| Compound | Symmetry | System | Theory | Remark | Result | experimental value |
|---|---|---|---|---|---|---|
| W2C | Pnnm | (010) surface, ending in W over C | r²SCAN | - | outer atoms move out from slab middle (W) -0.25 Å | - |
| TaTiN2 | No. 123 | neutral vacant Ti site (Va_Ti), Ti-rich | r²SCAN | Another defect let the crystal relax to a form that is 3 meV per atom lower, so the crystal may be unstable, though in a metal so small a gain may come from the sampling of k-points | unrelaxed formation energy 1.98 eV; change of net moment 0.0 μB | - |
| K2OHBr | No. 11 | Br antisite on the O site (Br_O) | r²SCAN with HSE06 band edges | - | zero phonon line (hole capture at charge 0) 3.34 eV; relaxation energy (hole capture at charge 0) 3.16 eV | - |
| C19H13BrO3S | P-1 | Cl on O's site, site 2i at 0.25 0.84 0.4 | r²SCAN+rVV10 with HSE06 band edges | - | transition level above valence band (+1/0) 0.53 eV; transition level below conduction band (+1/0) 2.99 eV; transition level above valence band (0/-1) 1.54 eV; transition level below conduction band (0/-1) 1.98 eV | - |
| C12H12BN8Tl | No. 2 | (-111) surface, terminated by N (out of C2N2H), with H (out of C2H), CH (out of CH2), C, H, H (out of CH2), 2 H, 2 C (out of C2H), C2NH (out of C2N2H) and N beneath, from the bulk band edges | HSE06 | - | ionization energy 6.92 eV | - |
| AgK2Sb3O9 | No. 201 | O self-interstitial (O_i) | HSE06 | further charges may be stable | transition level above valence band (+1/-1) 1.11 eV; transition level below conduction band (+1/-1) 1.80 eV | - |
| black phosphorus | - | substitutional N (N_P), in the growth that favours it most | r²SCAN+rVV10 with HSE06 band edges | - | formation energy with Fermi level at valence band top (charge 0) 1.73 eV; formation energy with Fermi level at valence band top (charge -1) 2.67 eV; formation energy with Fermi level at valence band top (charge -2) 3.33 eV | - |
| C6H8BKN4 | Cmc21 | - | r²SCAN+rVV10 | - | calculated layer band gap 5.07 eV; calculated layer least direct gap 5.09 eV | - |
| Y6MoO12 | R-3 | (0001) surface, ending in 3 O over 3 O and 3 Y, from the bulk band edges | r²SCAN | - | ionization energy 6.28 eV | - |
| Si3N4 | - | Zr migration by the interstitial mechanism, β-phase, charge +2, unpaired electrons: 2 | r²SCAN | this method missed its lab check | migration barrier (along [0 0 1]) 0.73 eV | - |
| Ta2Zn3O8 | No. 15 | neutral vacant Ta site (Va_Ta), Ta-rich | r²SCAN | - | defect formation energy 15.51 eV | - |
| Li4CaB2O6 | No. 58 | Be-for-B substitution (Be_B), in the growth that favours it most | r²SCAN with HSE06 band edges | - | formation energy with Fermi level in mid gap -0.10 eV | - |
| α-gallium germanium telluride | - | neutral vacant Te site (Va_Te), Te-rich | r²SCAN+rVV10 | - | defect formation energy 2.74 eV | - |
| strontium magnesium molybdate | No. 87 | vacant Mo site (Va_Mo) | r²SCAN with HSE06 band edges | further charges may be stable | transition level above valence band (-2/-6) 2.62 eV; transition level below conduction band (-2/-6) 0.93 eV | - |
| m-hafnia | - | Lu-Sc pair (Lu_Hf–Sc_Hf) | HSE06 | - | binding energy (positive if they attract) (Lu_Hf(0) + Sc_Hf(0) → Lu_Hf–Sc_Hf(0)) 0.68 eV; binding energy (positive if they attract) (Lu_Hf(-1) + Sc_Hf(-1) → Lu_Hf–Sc_Hf(-2)) -0.17 eV | - |
| ferroelectric LiNbO3 | R3c | O vacancy | DD-RSH-CAM | further charges may be stable | emission width at 300 K (hole capture at charge +1) 0.76 eV | - |
| trititanium aluminide | No. 194 | (10-10) surface, TiAl-terminated, with 2 Ti beneath | r²SCAN | - | outer atoms move out from slab middle (Al) -0.04 Å; outer atoms move out from slab middle (Ti) 0.00 Å | - |
| Sn2TeSe6 | No. 12 | H interstitial defect (H_i) | HSE06 | - | transition level above valence band (+1/0) 0.59 eV; transition level below conduction band (+1/0) 0.00 eV | - |
| GaCdPS | No. 160 | vacant Cd site (Va_Cd) | r²SCAN with HSE06 band edges | further charges may be stable | unpaired electrons (charge +1) 1; unpaired electrons (charge -1) 1; unpaired electrons (charge -2) 0.00 | - |
| In3SiF7 | No. 8 | - | r²SCAN+rVV10 | - | layer thickness between outermost nuclei 3.63 Å; layer spacing in the crystal 6.14 Å; shortest contact between layers 2.95 Å | - |
| Rb2PtI6 | Fm-3m | (111) surface, ending in RbI3 over Pt | r²SCAN+rVV10 | - | surface energy 0.15 J/m2 | - |
| K2NdP2S7 | P21/c | (001) surface, ending in S over S and K | r²SCAN+rVV10 | - | surface energy 0.51 J/m2 | - |
| MgGa2O4 | P4122 | interstitial O | r²SCAN with HSE06 band edges | further charges may be stable | transition level above valence band (+1/0) 1.46 eV; transition level below conduction band (+1/0) 3.29 eV; transition level above valence band (0/-1) 4.04 eV; transition level below conduction band (0/-1) 0.71 eV; transition level above valence band (-1/-2) 4.06 eV; transition level below conduction band (-1/-2) 0.70 eV | - |
| In4CdAs4Se | No. 160 | vacant Cd site (Va_Cd), in the growth that favours it most | r²SCAN+rVV10 with HSE06 band edges | further charges may be stable | formation energy with Fermi level at valence band top (charge -1) 2.17 eV; formation energy with Fermi level at valence band top (charge -2) 2.28 eV | - |
| NpIn2SrCl8 | No. 10 | - | r²SCAN+rVV10 | - | nearest neighbours (Np–Cl) 2.83 Å; nearest neighbours (In–Cl) 2.95 Å; nearest neighbours (Sr–Cl) 2.97 Å | - |
| V0.5In1.5O3 | R-3c | random alloy | r²SCAN+U | - | mean nearest neighbour distances (V–O) 2.07 Å; mean nearest neighbour distances (In–O) 2.19 Å | - |
| R-niobium(V) oxide | - | (311) surface, terminated by a half layer of O, with a half layer of Nb, a half layer of O and O beneath, from the bulk band edges | HSE06 | - | electron affinity 5.80 eV | Nb2O5 (phase not stated): electron affinity 4.33 eV |
| CuC5N2H5I | No. 2 | (011) surface, H-terminated, with H and H beneath, from the bulk band edges | HSE06 | - | electron affinity 3.50 eV | - |
| Ag3B5O9 | No. 19 | - | r²SCAN | - | nearest neighbours (B–O) 1.37 Å; nearest neighbours (Ag–O) 2.17 Å | - |
| InTaP2O12S | No. 9 | Sn-for-In substitution (Sn_In) | r²SCAN with HSE06 band edges | - | unpaired electrons (charge +1) 0.00; unpaired electrons (charge 0) 1; unpaired electrons (charge -1) 0.00 | - |
| VSbO2F6 | P-1 | - | HSE06 | - | calculated layer band gap 5.00 eV | - |
| BeB2C2 | Pmmn | (010) surface, ending in Be over B4C4, from the bulk band edges | r²SCAN | - | ionization energy 3.67 eV | - |